{"compound": "α-PbO2-type SnO2", "method": "r2SCAN+rVV10", "magnetic moment [μB per atom]": 0.00}
{"compound": "GaIrLa2", "space_group": "P2_1/m", "method": "r²SCAN", "magnetic moment [μB per atom]": 0.00}
{"compound": "ZrGa2", "space_group": "Cmmm", "method": "r2SCAN+rVV10", "magnetic moment [μB per atom]": 0.00}
{"compound": "GaEr3S6", "space_group": "Cmc2_1", "method": "r²SCAN", "remark": "4f moments left out", "magnetic moment [μB per atom]": 0.00}
{"compound": "Cu3K3As2", "space_group": "R-3m", "method": "HSE06", "magnetic moment [μB per atom]": 0.00}
{"compound": "K2CuNbSe4", "space_group": "Fddd", "method": "r2SCAN+rVV10", "magnetic moment [μB per atom]": 0.00}
{"compound": "Ga2Zn3Ca3", "space_group": "Cmcm", "method": "r²SCAN", "magnetic moment [μB per atom]": 0.00}
{"compound": "Hf2NiN2", "space_group": "P-3m1", "method": "r²SCAN", "remark": "the magnetic order is undecided", "magnetic moment [μB per atom]": 0.00}
{"compound": "W2N", "space_group": "P6_3/mmc", "method": "PBEsol", "magnetic moment [μB per atom]": 0.00}
{"compound": "V8CuCa7O16", "space_group": "C2", "method": "HSE06", "magnetic moment [μB per atom]": 0.16}
{"compound": "Al2RhMn", "space_group": "I4/mmm", "method": "r²SCAN", "magnetic moment [μB per atom]": 0.00}
{"compound": "LiMn3O6", "space_group": "I41/amd", "method": "r²SCAN", "magnetic moment [μB per atom]": 0.00}
{"compound": "antifluorite Mg2C", "method": "r²SCAN", "magnetic moment [μB per atom]": 0.00}
{"compound": "Ba2La2O5", "space_group": "Pnma", "method": "HSE06", "magnetic moment [μB per atom]": 0.00}
{"compound": "MgBa2F6", "space_group": "I4/mmm", "method": "r²SCAN", "magnetic moment [μB per atom]": 0.00}
{"compound": "CoSmB", "space_group": "P4/nmm", "method": "r²SCAN", "remark": "4f moments left out", "magnetic moment [μB per atom]": 0.00}
{"compound": "BiLaOTe2", "space_group": "P4/nmm", "method": "optB86b-vdW", "magnetic moment [μB per atom]": 0.00}
{"compound": "Ir16NbHf15La8", "space_group": "P-4m2", "method": "r²SCAN", "magnetic moment [μB per atom]": 0.00}
{"compound": "CdMgSi2As4", "space_group": "I-4", "method": "HSE06", "magnetic moment [μB per atom]": 0.00}
{"compound": "BiPt2O4", "space_group": "I41/a", "method": "r²SCAN", "magnetic moment [μB per atom]": 0.00}
{"compound": "LaAg4Ga2", "space_group": "Cmmm", "method": "r²SCAN", "magnetic moment [μB per atom]": 0.00}
{"compound": "Pd3Se", "space_group": "Cmcm", "method": "r2SCAN+rVV10", "magnetic moment [μB per atom]": 0.00}
{"compound": "NiBaGe", "space_group": "Pnma", "method": "LDA", "magnetic moment [μB per atom]": 0.00}
{"compound": "CaNiS2O8", "space_group": "C2/m", "method": "r2SCAN+U", "magnetic moment [μB per atom]": 0.00}
{"compound": "Ta2AuS4", "space_group": "Imm2", "method": "r²SCAN", "magnetic moment [μB per atom]": 0.00}
{"compound": "Fe2Mo3O8", "space_group": "P63mc", "method": "r2SCAN+U", "magnetic moment [μB per atom]": 0.00}
{"compound": "CrMn2SbO6", "space_group": "R3", "method": "r2SCAN+U", "magnetic moment [μB per atom]": 0.00}
{"compound": "SrLiN", "space_group": "Pnma", "method": "r2SCAN+rVV10", "magnetic moment [μB per atom]": 0.00}
{"compound": "Li3MnGa4", "space_group": "I4/mmm", "method": "r²SCAN", "magnetic moment [μB per atom]": 0.00}
{"compound": "Y27SiN26", "space_group": "Fm-3m", "method": "r2SCANh", "remark": "the magnetic order is undecided", "magnetic moment [μB per atom]": 0.01}
{"compound": "Ti8N", "space_group": "P-3m1", "method": "r²SCAN", "magnetic moment [μB per atom]": 0.00}
{"compound": "TiWO4", "space_group": "P2/m", "method": "r2SCAN+U", "magnetic moment [μB per atom]": 0.00}